We ran r2SCAN+rVV10 on the reaction [C2H5O]* + HfI4 → I* + [C2H5O]HfI3 at a full inhibitor layer of ethanol (bound by EtOH → C2H5O* + ½ H2; 5.7 per nm²) on clean ruthenium (0001) surface (1.57 nm² supercell) (remark: not checked against measurements; a lower path may exist; from a constrained structure, not a true saddle; the top may be a constrained point on the way into the layer) and found that its energy of the transition state with respect to the separated reactants is 0.44 eV. When the reaction O-H* + MoO2Br2 → O-MoO2Br* + HBr at a full inhibitor layer of acetic acid (bound by AcOH + OH* → C2H3O2* + H2O; 3.4 per nm²), less one molecule per cell, on amorphous SiO2 with 4.1 OH/nm² (1.45 nm² supercell) is calculated with ωB97M-V//r2SCAN+rVV10 (remark: not checked against measurements; one patch of a glass that a learned potential made; the slab has a lower form), the energy of the transition state with respect to the separated reactants is 0.13 eV, the activation energy E_a referenced to the adsorbed state is 1.02 eV, the change in transition-state energy on inhibition, inhibited minus uninhibited, most favourable site on each surface is 0.12 eV, the ΔE_r for forming the adsorbed products from the non-interacting reactants is -0.30 eV and the energy of the separated products relative to the separated reactants is 0.05 eV. When the reaction MoOF4 → MoF4* + O* at a full inhibitor layer of acetic acid (bound by AcOH → C2H3O2* + ½ H2; 7.4 per nm²), less one molecule per cell, on clean tungsten (110) surface (1.48 nm² supercell) is calculated with rev-vdW-DF2//r2SCAN+rVV10 (remark: not checked against measurements; the inhibitors move aside, over an unknown barrier), the energy of the transition state with respect to the separated reactants is -0.98 eV, the activation energy E_a referenced to the adsorbed state is 0.02 eV, the change in transition-state energy on inhibition, inhibited minus uninhibited, most favourable site on each surface is 2.61 eV and the ΔE_r for forming the adsorbed products from the non-interacting reactants is -1.37 eV. We ran HSE06-D3(BJ)//r2SCAN+rVV10 on the reaction N-H* + MoO2Cl2 → N-MoO2Cl* + HCl at a full inhibitor layer of phenol (bound by phenol → C6H5O* + H*; 1.7 per nm²), less one molecule per cell, on amorphous Si3N4 surface with 4.3 NH2 nm⁻² and 4.3 NH nm⁻² (1.16 nm² supercell) (remark: not checked against measurements; its edge-sharing tetrahedra may be unusually reactive; one patch of a glass that a learned potential made; the slab has a lower form) and found that its energy of the transition state with respect to the separated reactants is -0.77 eV, its activation energy E_a referenced to the adsorbed state is 0.94 eV and its energy of the separated products relative to the separated reactants is -0.54 eV. When the reaction O-H* + BCl3 → O-BCl2* + HCl on amorphous HfO2 with 6.7 OH/nm² (1.19 nm² supercell) is calculated with HSE06-D3(BJ)//r2SCAN+rVV10 (remark: r2SCAN+rVV10 missed its lab check on barriers; one patch of a glass that a learned potential made; the products lie above the transition state; the saddle covers only an earlier part of the step), the energy of the transition state with respect to the separated reactants is -2.04 eV. When the reaction O-H* + Hf(NMe2)4 → O-Hf(NMe2)3* + HNMe2 (Hf(NMe2)4 = tetrakis(dimethylamido)hafnium) at a full inhibitor layer of aniline (bound by aniline + OH* → C6H6N* + H2O; 4.5 per nm²) on amorphous Al2O3 with 7.2 OH per nm² (1.11 nm² cell) is calculated with ωB97M-V//r2SCAN+rVV10 (remark: not checked against measurements; from a constrained structure, not a true saddle; one patch of a glass that a learned potential made; the slab has a lower form), the energy of the transition state with respect to the separated reactants is 8.98 eV and the activation energy E_a referenced to the adsorbed state is 9.80 eV. We ran r2SCAN+rVV10 on the reaction Ru(EtCp)2 → C14H17Ru* + H* (by C-H scission; Ru(EtCp)2 = bis(ethylcyclopentadienyl)ruthenium) at a full inhibitor layer of 3-hexyne (bound by hexyne → C6H9* + ½ H2; 2.7 per nm²), less one molecule per cell, on bare Cu(111) (1.48 nm² cell) (remark: not checked against measurements; the inhibitors move aside, over an unknown barrier) and found that its energy of the transition state with respect to the separated reactants is 0.63 eV, its activation energy E_a referenced to the adsorbed state is 1.67 eV, its change in transition-state energy on inhibition, inhibited minus uninhibited, most favourable site on each surface is 0.67 eV and its ΔE_r for forming the adsorbed products from the non-interacting reactants is -0.44 eV.